First-principles data

Formula	Case	Functional	Remark	Vacancy-assisted diffusion activation energy measured from the Ti self-diffusion value (difference of migration barriers, less the binding to the vacancy) [eV]
Ti-site Ru in amorphous Ti38B25N37	mean over sites	RPBE on r2SCAN geometries	not checked against measurements; a learned potential made the glass; the electronic state varies in some hops; some hops differ from the host atom's; sites were chosen for an easy hop of the host's atom	0.78